First-principles data

Task: estimate the r2SCAN+rVV10 result for YMoSi (P4/nmm).
Answer: formation energy -0.6 eV per atom

Task: estimate the r²SCAN result for BaRh2GaAs (I4mm) (under biaxial strain of -1% in the (100) plane).
Answer: volume 21 Å³ per atom

Task: estimate the GGA-PBEsol result for Ti2MoGe2Si4 (C222).
Answer: computed band gap 0.0 eV

Q: What does HSE give for ordered Sn0.25Si0.75 (Pmn2_1)?
A: The volume is 23 Å³ per atom.

Task: estimate the r²SCAN result for Cd3STe2 (Cmc2_1) (lattice parameters set to Hg3STe2 values).
Answer: mean distance to the nearest neighbour 2.662 Å and mean distance from the Cd site to its 4 nearest neighbours 2.757 Å

Task: estimate the GGA-PBEsol result for Pd2RhAl3 (P-3m1).
Answer: longitudinal speed of sound in a polycrystal 5.520 km/s, transverse speed of sound in a polycrystal 2.354 km/s and elastic Debye temperature 330.4 K

Q: What does HSEsol give for TiCr5 (C2/m) (remark: without LO-TO splitting)?
A: The highest zone-center phonon frequency is 384 cm⁻¹.

Q: What does N12-SX give for Cs2MoOBr5 (I4mm)?
A: The hole mass (harmonic mean over directions) is 2.522 m_e and the largest spin moment on one atom is 0.864 μB.

Task: estimate the r²SCAN result for Sr2ScNbO6 (Fm-3m) (remark: without LO-TO splitting).
Answer: highest zone-center phonon frequency 860 cm⁻¹

Q: What does r²SCAN give for Mg3SnS4 (P4/mmm)?
A: The volume is 20 Å³ per atom.

Task: estimate the GGA-PBEsol result for MgLa2SiO6 (I4/m) (under biaxial strain of -1.2% in the (001) plane).
Answer: lowest optical phonon at the zone centre (negative if imaginary) 52.26 cm⁻¹, mean electronic relative permittivity 4.758, long-wavelength refractive index (mean over directions) 2.181 and birefringence (extraordinary less ordinary index) 0.048

Task: estimate the HISS result for V5Au (Cmmm).
Answer: density of states within about 0.2 eV of the Fermi level 0.484 states/eV per atom, shear modulus (Hill average) 71.82 GPa, Young's modulus (Hill average) 193.8 GPa, Poisson's ratio (Hill average) 0.349, longitudinal speed of sound in a polycrystal 5.794 km/s and transverse speed of sound in a polycrystal 2.788 km/s